Formula	Space group	Functional	Result
CaNi2Sn	R-3m	DFT-r2SCAN	interband ε2 (3 eV) 6.9; interband ε2 (5 eV) 4.9
LaYNi2Ge2	P-3m1	DFT-r2SCAN	interband ε2 (0.5 eV) 60; interband ε2 (0.75 eV) 46; interband ε2 (1 eV) 31; interband ε2 (1.25 eV) 28; interband ε2 (1.5 eV) 18; interband ε2 (2 eV) 9.1
Mg5Al2	Ibam	DFT-r2SCAN	interband ε2 (0.5 eV) 61; interband ε2 (0.75 eV) 32; interband ε2 (1 eV) 38; interband ε2 (1.25 eV) 77; interband ε2 (1.5 eV) 70; interband ε2 (2 eV) 30
La8RhAg2	C2/m	DFT-r2SCAN	interband ε2 (0.5 eV) 93; interband ε2 (0.75 eV) 63; interband ε2 (1 eV) 48; interband ε2 (1.25 eV) 37; interband ε2 (1.5 eV) 29; interband ε2 (2 eV) 18
Mg3Pt2Cu	Cmmm	DFT-r2SCAN	interband ε2 (0.5 eV) 95; interband ε2 (0.75 eV) 67; interband ε2 (1 eV) 28; interband ε2 (1.25 eV) 17; interband ε2 (1.5 eV) 14; interband ε2 (2 eV) 11
Hf2ZnN	R-3m	DFT-r2SCAN	interband ε2 (0.5 eV) 13; interband ε2 (0.75 eV) 14; interband ε2 (1 eV) 23; interband ε2 (1.25 eV) 25; interband ε2 (1.5 eV) 28; interband ε2 (2 eV) 22
Y2AgGa3	P63/mmc	DFT-r2SCAN	interband ε2 (0.5 eV) 56; interband ε2 (0.75 eV) 25; interband ε2 (1 eV) 34; interband ε2 (1.25 eV) 34; interband ε2 (1.5 eV) 32; interband ε2 (2 eV) 17
Nb2ZnAl3	P63/mmc	DFT-r2SCAN	interband ε2 (3 eV) 15; interband ε2 (5 eV) 13
Ce3Ru4Al12	P63/mmc	DFT-r2SCAN	interband ε2 (3 eV) 14; interband ε2 (5 eV) 11
HfMoSi	Pnma	DFT-r2SCAN	interband ε2 (3 eV) 17; interband ε2 (5 eV) 10
Y4Ge3	I-43d	DFT-r2SCAN	interband ε2 (0.5 eV) 14; interband ε2 (0.75 eV) 17; interband ε2 (1 eV) 24; interband ε2 (1.25 eV) 32; interband ε2 (1.5 eV) 26; interband ε2 (2 eV) 17
Pt6CuSn	Fm-3m	DFT-r2SCAN	interband ε2 (0.5 eV) 49; interband ε2 (0.75 eV) 77; interband ε2 (1 eV) 64; interband ε2 (1.25 eV) 40; interband ε2 (1.5 eV) 32; interband ε2 (2 eV) 33
Sc2SbTe	P4/mmm	r2SCAN+rVV10	interband ε2 (0.5 eV) 6.1; interband ε2 (0.75 eV) 6.8; interband ε2 (1 eV) 6.6; interband ε2 (1.25 eV) 7.0; interband ε2 (1.5 eV) 7.9; interband ε2 (2 eV) 8.7
SrLa2Sn9	P4/mmm	DFT-r2SCAN	interband ε2 (3 eV) 9.6; interband ε2 (5 eV) 5.4
Ta6Al7	R-3m	DFT-r2SCAN	interband ε2 (0.5 eV) 76; interband ε2 (0.75 eV) 45; interband ε2 (1 eV) 33; interband ε2 (1.25 eV) 25; interband ε2 (1.5 eV) 26; interband ε2 (2 eV) 25
Mo6GeSi	Pm-3	DFT-r2SCAN	interband ε2 (0.5 eV) 83; interband ε2 (0.75 eV) 40; interband ε2 (1 eV) 34; interband ε2 (1.25 eV) 29; interband ε2 (1.5 eV) 27; interband ε2 (2 eV) 32
Y3Cu7Zn2	R-3m	DFT-r2SCAN	interband ε2 (3 eV) 6.7; interband ε2 (5 eV) 7.5
TmRh3B2	P6/mmm	DFT-r2SCAN	interband ε2 (3 eV) 13; interband ε2 (5 eV) 8.2
Mg2Ag9Sn	P4/mmm	DFT-r2SCAN	interband ε2 (3 eV) 6.4; interband ε2 (5 eV) 3.8
Hf4AgIn5	P4/mmm	DFT-r2SCAN	interband ε2 (3 eV) 19; interband ε2 (5 eV) 8.9
Pd8Sb	I4/mmm	DFT-r2SCAN	interband ε2 (0.5 eV) 124; interband ε2 (0.75 eV) 69; interband ε2 (1 eV) 44; interband ε2 (1.25 eV) 32; interband ε2 (1.5 eV) 26; interband ε2 (2 eV) 19
Ca2ScRh5Si2	P4/mbm	DFT-r2SCAN	interband ε2 (0.5 eV) 77; interband ε2 (0.75 eV) 49; interband ε2 (1 eV) 28; interband ε2 (1.25 eV) 20; interband ε2 (1.5 eV) 18; interband ε2 (2 eV) 13
PdGaAl	I4mm	DFT-r2SCAN	interband ε2 (3 eV) 15; interband ε2 (5 eV) 8.9
SrPd12P6	R-3m	DFT-r2SCAN	interband ε2 (3 eV) 8.7; interband ε2 (5 eV) 7.3
Sc2HfNi3	Cmmm	DFT-r2SCAN	interband ε2 (0.5 eV) 39; interband ε2 (0.75 eV) 27; interband ε2 (1 eV) 22; interband ε2 (1.25 eV) 13; interband ε2 (1.5 eV) 8.2; interband ε2 (2 eV) 8.0
Ti3CSe	Cmcm	DFT-r2SCAN	interband ε2 (3 eV) 12; interband ε2 (5 eV) 9.7
RuTa3S6	P6322	DFT-r2SCAN	interband ε2 (3 eV) 8.7; interband ε2 (5 eV) 9.4
Sr2MgCu3Sb4	P-4m2	DFT-r2SCAN	interband ε2 (0.5 eV) 1.7; interband ε2 (0.75 eV) 3.1; interband ε2 (1 eV) 4.4; interband ε2 (1.25 eV) 5.0; interband ε2 (1.5 eV) 4.7; interband ε2 (2 eV) 8.5
Ho2Ni3Si5	Ibam	DFT-r2SCAN	interband ε2 (0.5 eV) 62; interband ε2 (0.75 eV) 44; interband ε2 (1 eV) 37; interband ε2 (1.25 eV) 28; interband ε2 (1.5 eV) 21; interband ε2 (2 eV) 18
Zr5PdSb3	P63/mcm	DFT-r2SCAN	interband ε2 (0.5 eV) 70; interband ε2 (0.75 eV) 47; interband ε2 (1 eV) 33; interband ε2 (1.25 eV) 27; interband ε2 (1.5 eV) 19; interband ε2 (2 eV) 19
Ru2TiGe	P4/mmm	DFT-r2SCAN	interband ε2 (3 eV) 26; interband ε2 (5 eV) 14
La6GeAs5	C2/m	r2SCAN+rVV10	interband ε2 (0.5 eV) 13; interband ε2 (0.75 eV) 12; interband ε2 (1 eV) 11; interband ε2 (1.25 eV) 9.3; interband ε2 (1.5 eV) 8.5; interband ε2 (2 eV) 7.6